Calculated properties

DFT-r2SCAN predicts that the substitutional Al-Co pair (both on Cu sites) in Cu (Fm-3m) (108-site supercell, 3.57 Å apart, on lattice sites 3.57 Å apart, sharing 4 host neighbours) (remark: a lower filling of the d orbitals may be missing) has a local magnetic moment on Al of 0.00 μ_B and a local magnetic moment on Co of 1.88 μ_B.